Within DFT-PBEsol, Hf₂SrN₃ (P3̄m1, No. 164) is found to have a phonon-limited resistivity at 300 K along the best direction of 20.11 μΩ cm, a ratio of the highest to the lowest resistivity by direction of 1.24, a phonon-limited resistivity at 77 K by Ziman's formula of 2.09 μΩ cm, a rise of the phonon-limited resistivity with temperature at 300 K of 0.44 % per K, a Drude lifetime of the electrons at 300 K of 9.3 fs and a plasma energy in PBEsol of 4.94 eV.

Ti₂KCO₂ (P3̄m1, No. 164) was studied in DFT-r2SCAN, where its phonon-limited resistivity at 300 K along the best direction equals 23.18 μΩ cm, its ratio of the highest to the lowest resistivity by direction equals 87.62, its phonon-limited resistivity at 77 K by Ziman's formula in r2SCAN equals 1.87 μΩ cm, its rise of the phonon-limited resistivity with temperature at 300 K in r2SCAN equals 0.464 % per K, its Drude lifetime of the electrons at 300 K in r2SCAN equals 10.1 fs and its plasma energy in r2SCAN equals 3.74 eV.

Within DFT-PBEsol, Be₃Cu₂Ni₇Si₂ (R3̄m, No. 166) is found to have a phonon-limited resistivity at 300 K along the best direction of 13.22 μΩ cm, a ratio of the highest to the lowest resistivity by direction of 2.51, a phonon-limited resistivity at 77 K by Ziman's formula of 2.58 μΩ cm, a rise of the phonon-limited resistivity with temperature at 300 K of 0.374 % per K, a Drude lifetime of the electrons at 300 K of 12.7 fs and a plasma energy in PBEsol of 4.83 eV.

Within DFT-PBEsol, NiSrPF (P4/nmm, No. 129) is found to have a phonon-limited resistivity at 300 K along the best direction of 34.80 μΩ cm, a ratio of the highest to the lowest resistivity by direction of 550.91 and a resistivity at 300 K of a square wire 8 nm wide of 45.6 μΩ cm.

Li₅Si (P6/mmm, No. 191) was studied in DFT-PBEsol, where its phonon-limited resistivity at 300 K along the best direction equals 28.34 μΩ cm, its ratio of the highest to the lowest resistivity by direction equals 1.36, its phonon-limited resistivity at 77 K by Ziman's formula equals 3.46 μΩ cm, its rise of the phonon-limited resistivity with temperature at 300 K equals 0.39 % per K, its Drude lifetime of the electrons at 300 K equals 7.8 fs and its plasma energy in PBEsol equals 4.49 eV.

Within DFT-PBEsol, ScSbTe (P4/nmm, No. 129) is found to have a phonon-limited resistivity at 300 K along the best direction of 16.02 μΩ cm, a ratio of the highest to the lowest resistivity by direction of 9.23, a phonon-limited resistivity at 77 K by Ziman's formula of 3.88 μΩ cm, a rise of the phonon-limited resistivity with temperature at 300 K of 0.36 % per K, a Drude lifetime of the electrons at 300 K of 12.6 fs and a plasma energy in PBEsol of 4.12 eV.

Ag₂PdLi₂ (R3̄m, No. 166) was studied in DFT-PBEsol, where its phonon-limited resistivity at 300 K along the best direction equals 2.48 μΩ cm, its ratio of the highest to the lowest resistivity by direction equals 5.74, its phonon-limited resistivity at 77 K by Ziman's formula equals 0.57 μΩ cm, its rise of the phonon-limited resistivity with temperature at 300 K equals 0.37 % per K, its Drude lifetime of the electrons at 300 K equals 30.3 fs and its plasma energy in PBEsol equals 6.86 eV.

Ta₄N₅ (I4/m, No. 87) was studied in DFT-r2SCAN, where its phonon-limited resistivity at 300 K along the best direction equals 47.41 μΩ cm, its ratio of the highest to the lowest resistivity by direction equals 2.41, its phonon-limited resistivity at 77 K by Ziman's formula in r2SCAN equals 15.85 μΩ cm, its rise of the phonon-limited resistivity with temperature at 300 K in r2SCAN equals 0.36 % per K, its Drude lifetime of the electrons at 300 K in r2SCAN equals 2.2 fs and its plasma energy in r2SCAN equals 5.35 eV.